Computed values

Ho2SbO2 [I4/mmm, #139] by r²SCAN => DOS at the Fermi level (SOC included) 0.12 per eV per atom
Sr2LaPt9 [R-3m, #166] by r²SCAN => computed band-gap energy 0.00 eV
Ag5PSe4Br2 [Amm2, #38] by r2SCAN+rVV10 => n-type DOS effective mass 0.19 m₀, effective density of states in the conduction band at 300 K 2.1e+18 cm⁻³, energy separation between the two lowest conduction bands 1.28 eV, effective mass of holes 1.2 m₀, hole density-of-states effective mass 4.2 m₀, hole effective density of states (Nv) at 300 K 2.1e+20 cm⁻³
CrHfNbO6 [P42nm] by r2SCAN+U => mean atomic volume 11.4 Å^3/atom
YAuGa [Imm2, #44] by r²SCAN => minimum Au–Ga interatomic distance 2.61 Å, minimum Y–Ga interatomic distance 3.05 Å, minimum Y–Au interatomic distance 3.08 Å
MgV6O15 [P1, #1] by r2SCAN+U => C11 250 GPa, C12 69.3 GPa, C13 64.3 GPa, C22 124 GPa, C23 48.5 GPa, C33 154 GPa
N3H [Cc] by r2SCAN+rVV10 => average electron effective mass 4.80 m₀
KInSiSe2S [C2/m, #12] by r2SCAN+rVV10 => formation enthalpy -0.85 eV atom⁻¹
Sc9InAl2 [P4/mmm, #123] by r²SCAN => magnitude of the Al quadrupole coupling constant 0.450 MHz, maximum aluminum nuclear quadrupole resonance (NQR) frequency 0.135 MHz
calcium dicarbide [C2/m, #12] by HSE => computed band-gap energy 2.68 eV
CaCu4Si2 [Cmmm, #65] by r²SCAN => mean Bader basin volume V_Bader of Ca 12.8 Å^3, mean Bader basin volume V_Bader of Cu 13.8 Å^3, mean Bader basin volume V_Bader of Si 17.8 Å^3
potassium fluoroboratoberyllate [R-3c, #167] by r2SCAN shifted to the HSE06 gap => index of refraction at 589 nm for light polarized perpendicular to the c-axis 1.48, refractive index n in the crystallographic c direction at λ = 589 nm 1.44 [experiment: KBe2(BO3)F2 (R32): refractive index = 1.477 (single crystal, at 656.3 nm, in the basal plane), refractive index = 1.41 (at 400 nm, along c)]